Calculated properties

cubic BiLiSe₂ in Fd3̄m, (100) face
functional: r2SCAN+rVV10
surface formation energy: 0.43 J/m²